PET-OMat-S (machine-learned potential) predicts that CdCoO2 (P4/mmm) has an atomic volume of 12.0 A^3/atom.
DFT (PBEsol) predicts that Ru10SiGe (C2/m) has an atomic volume of 13.4 A^3/atom.